## cubic V3TiN4 (space group No. 221), V(2p) photoemission peak, reference: vanadium, in space group 229
r2SCAN results
electron binding energy with the Fermi level taken as zero: 512.60 eV
core-level binding energy shift: 0.50 eV
initial-state component of the XPS chemical shift: 0.95 eV
final-state screening contribution to the chemical shift: -0.45 eV

## CaMn(BO3)2 (space group R-3), at 300 K
r2SCAN+U results
phonon thermal conductivity: 14 W/m-K
lattice contribution to thermal conductivity in the isotopically pure limit: 14 W/m-K
lattice thermal conductivity at a grain size of 100 nm: 8.8 W/m-K
phonon thermal diffusivity Dph: 5.4 mm²/s
CV: 2.55 MJ/(m³ K)
heat-capacity-weighted phonon–phonon linewidth in per cent of frequency: 0.99